compound; space group; functional; remark; result
MgPbSSe; P3m1, No. 156; GW (G₀W₀@PBE); -; calculated band-gap energy 1.92 eV
Al₂GeSiO₇; Cm, No. 8; r2SCAN+D3(BJ)-ATM; doubtful; reciprocal of the direction-averaged inverse hole effective mass 1.897 mₑ